r2SCAN meta-GGA run on CaReO4 (space group Pbcn, No. 60) finished: magnetisation = 0.14 T
r2SCAN meta-GGA run on K3Pt2O6 (space group R-3, No. 148) finished: magnetisation = 0.064 T, spin polarisation at Fermi level = -81 %
r2SCAN+U run on LuNiF6 (space group C2/m, No. 12) finished: magnetisation = 0.10 T
r2SCAN meta-GGA run on PuNi3-type GdFe3 finished: magnetisation = 0.11 T, spin polarisation at Fermi level = 54 % [observed: saturation moment per atom = 0.4 μB (PuNi3 type)]
r2SCAN meta-GGA run on Ba9In3O2 (space group P-3m1, No. 164) finished: magnetisation = 0.050 T, spin polarisation at Fermi level = -37 %
r2SCAN meta-GGA run on TaCoNi4 (space group P6/mmm, No. 191) finished: magnetisation = 0.21 T, spin polarisation at Fermi level = -21 %
r2SCAN+rVV10 run on Ba6Bi2AsSe (space group P21/c, No. 14) finished: magnetisation = 0.026 T, spin polarisation at Fermi level = 91 %
r2SCAN meta-GGA run on Ag2BiZnF8 (space group P2/m, No. 10) finished: magnetisation = 0.069 T
r2SCAN+rVV10 run on NaYbP2S6 (space group P-1, No. 2) finished: magnetisation = 0.013 T, spin polarisation at Fermi level = -79 %
r2SCAN meta-GGA run on Y2CoC4 (space group Ibam) finished: magnetisation = 0.10 T, spin polarisation at Fermi level = 6 %
r2SCAN+U run on ZnNiFe4O8 (space group R3m, No. 160) finished: magnetisation = 1.39 T [observed: Ni0.5Zn0.5Fe2O4 (alloy, spinel, Fd-3m): saturation magnetisation = 0.4946 T (ceramic, at 10 kOe, 1.11% porosity, vibrating sample magnetometer)]
r2SCAN+U run on RbMn2PuBr8 (space group P-3, No. 147) finished: magnetisation = 0.41 T
r2SCAN meta-GGA run on BaCe2MnS5 (space group I4/mcm, No. 140) finished: magnetisation = 0.11 T
r2SCAN+rVV10 run on C22H30CoN12O8 (space group P-1) finished: magnetisation = 0.054 T
r2SCAN meta-GGA run on NiRh5Ga4 (space group P4/mmm, No. 123) finished: magnetisation = 0.15 T, spin polarisation at Fermi level = -49 %
r2SCAN meta-GGA run on LaCo2P2 (space group P4/nmm, No. 129) finished: magnetisation = 0.13 T, spin polarisation at Fermi level = -2 % [observed: LaCo2P2 (tetragonal, I4/mmm): saturation moment per atom = 0.156 μB (magnetic measurement)]